Ge$_{17}$As$_{7}$Se$_{76}$ glass by r2SCAN meta-GGA (remark: a learned potential made the glass) => static dielectric constant 7.958
Hf$_{0.47}$Si$_{0.24}$La$_{0.17}$Y$_{0.12}$O$_{1.54}$N$_{0.21}$ glass by r2SCAN meta-GGA (remark: a learned potential made the glass) => static dielectric constant 16.495
58.7La$_{2}$O$_{3}$·24.8Al$_{2}$O$_{3}$·16.5ZrO$_{2}$ glass by r2SCAN meta-GGA (remark: a learned potential made the glass) => static dielectric constant 20.233
Si$_{86}$N$_{14}$ glass (2.393 g/cc) by r2SCAN meta-GGA (remark: a learned potential made the glass) => static dielectric constant 16.467
Si$_{0.52}$B$_{0.48}$O$_{1.258}$N$_{0.334}$ glass by r2SCAN meta-GGA (remark: a learned potential made the glass) => static dielectric constant 4.044
Ge$_{31}$Sb$_{16}$Se$_{53}$ glass by r2SCAN meta-GGA (remark: a learned potential made the glass) => static dielectric constant 23.098
Ge$_{21}$As$_{28}$Te$_{21}$S$_{30}$ glass by r2SCAN meta-GGA (remark: a learned potential made the glass) => static dielectric constant 12.629
50.4Ta$_{2}$O$_{5}$·49.6BaO glass by r2SCAN meta-GGA (remark: a learned potential made the glass) => static dielectric constant 13.674